Computed values

The reaction Ru(EtCp)2 → C14H17Ru* + H* (by C-H scission; Ru(EtCp)2 = bis(ethylcyclopentadienyl)ruthenium) at a full inhibitor layer of bis(dimethylamino)dimethylsilane (bound by SiMe2(NMe2)2 → SiC6H17N2* + ½ H2; 1.9 per nm²) on Ru(0001) (clean surface) (1.57 nm² periodic slab model) was studied in r2SCAN+rVV10 (remark: not checked against measurements; the inhibitors move aside, over an unknown barrier), where its energy change of reaction from isolated reactants to adsorbed products equals -0.40 eV.

Within optB88-vdW//rev-vdW-DF2, the reaction Al(C2H5)(Cp)* → Al(Cp)* + C2H5* on Al/Rh-terminated RhAl(110) (remark: this method puts whole depositions too far uphill) is found to have a reaction energy with each species adsorbed separately of 0.13 eV.

Within RPBE//r2SCAN+rVV10, the etch step (*O)SiF3 + HCl(g) + H2O(g) → *OH + H2O(g) + SiClF3(g) (HCl breaking the last Si-O back bond, with H2O as the proton's relay; once the site has reacted with 1 HF) on α-quartz SiO2(0001) slab at a geminal hydroxyl coverage of 9.7 OH/nm² (lateral cell size: 1.44 nm²) (remark: not checked against measurements) is found to have an overall reaction energy (isolated reactants to isolated products) of -0.19 eV, a reaction energy ΔE at the most favourable site found (isolated reactants to isolated products) of -0.60 eV and a reaction energy from separated reactants to adsorbed products of -0.43 eV.

Within ωB97M-V//r2SCAN+rVV10, the etch step (*Ge)2(*SiH)GeH + F2(g) → (*Ge)2GeHF + *SiHF (F2 breaking the Ge-Si dimer bond) on Si0.5Ge0.5(100)-(2×1) with one H per dimer atom (in-plane supercell area: 1.22 nm2) (remark: not checked against measurements; one random arrangement of the alloy) is found to have a reaction energy from the separated reactants to the product of -7.22 eV and an E_rxn at the lowest-energy site found, separated reactants → product of -7.30 eV.